CaZrNP [R3m], (11-20) surface, 5.3 Å film by BLYP (remark: doubtful: it includes the strain energy of another functional's geometry) → surface energy 0.82 J/m2
WHfTe8(100) [P422, no. 89], slab thickness = 6.5 Å by PW91 (remark: doubtful: it includes the strain energy of another functional's geometry) → surface energy 0.10 J/m2
w-BN(10-10), slab thickness = 11.0 Å by WC (remark: doubtful: it includes the strain energy of another functional's geometry) → surface energy 2.24 J/m2
AgIrRu2(110) [Pmmm, no. 47], slab thickness = 8.9 Å by DFT (PBE) → surface energy 1.78 J/m2
IrPtGeSi [P21/m], (010) surface, 3.6 Å film by DFT (LDA) (remark: doubtful: it includes the strain energy of another functional's geometry) → surface energy 1.67 J/m2
CrTi2N3(001) [Immm, no. 71], slab thickness = 17.5 Å by DFT (r2SCAN) (remark: doubtful: it includes the strain energy of another functional's geometry) → surface energy 2.74 J/m2
SnHfS4(110) [Imma, no. 74], slab thickness = 7.7 Å by PET-MAD-S 1.6 (machine-learned potential) → surface energy 0.52 J/m2
BaHfTe3 [Pnma], (100) surface, 16.1 Å film by DFT (PBEsol) → surface energy 0.43 J/m2